First-principles data

Task: estimate the HSE06 hybrid DFT result for Hf4In2CO (P-3m1, no. 164).
Answer: enthalpy of formation -1.00 eV atom⁻¹

Q: What does DFT (PBEsol) give for LiLa2AgO2Se2 (P-4m2, no. 115)?
A: The computed direct gap E_g,dir is 1.974 eV.

Task: estimate the r2SCAN meta-GGA result for SrCaAsBr (R3m).
Answer: cell length a 4.437 Å, unit-cell edge length c 21.71 Å, density ρ 3.803 g/cm^3 and average nearest-neighbor distance 3.044 Å

Q: What does HSE12s give for the cesium silver fluoride Cs2AgF5 (P4/mmm, no. 123)?
A: The B_0 is 17 GPa.

Task: estimate the r2SCAN meta-GGA result for Ru3Al2Sn (P-3m1).
Answer: frequency of the lowest Γ-point optical mode (negative values denote imaginary frequencies) 147.3 1/cm

Task: estimate the r2SCAN meta-GGA result for the magnesium silver gallium telluride Mg2AgGaTe4 (I-42m, no. 121).
Answer: enthalpy of formation -0.69 eV atom⁻¹

Task: estimate the r2SCAN meta-GGA result for BaMgC4 (Cmmm) (remark: without LO-TO splitting).
Answer: highest phonon wavenumber at q = 0 (without LO–TO splitting) 1937 1/cm

Task: estimate the DFT (PBEsol) result for BaSr3C8 (C2).
Answer: B_0 49 GPa

Q: What does r2SCAN meta-GGA give for the copper cadmium gallium sulfide CuCdGaS3 (Cm, no. 8)?
A: The cell length a is 12.86 Å, the cell length b is 3.848 Å, the unit-cell edge length c is 5.546 Å, the density ρ is 4.579 g/cm^3, the average nearest-neighbor distance is 2.314 Å and the conventional-cell β is 115.4 °.

Q: What does r2SCAN meta-GGA give for the Sr-Ca-Pt-Au compound SrCaPtAu (F-43m, no. 216) (remark: without LO-TO splitting)?
A: The highest phonon wavenumber at q = 0 (without LO–TO splitting) is 178 1/cm.

Task: estimate the CHGNet 0.3.0+D3(BJ) (machine-learned potential) result for the potassium barium bismuth antimonide K2Ba2BiSb (P-4m2, no. 115) ((100)-plane biaxial strain: -2.25%, cell clamped out of plane).
Answer: energy relative to the unstrained structure 6.350 meV/atom and average of the two in-plane principal stresses (tension taken as positive) -1.075 GPa

Q: What does AM05 give for InAl3As2Sb2 (R3m)?
A: The frequency of the lowest Γ-point optical mode (negative values denote imaginary frequencies) is 38.26 1/cm.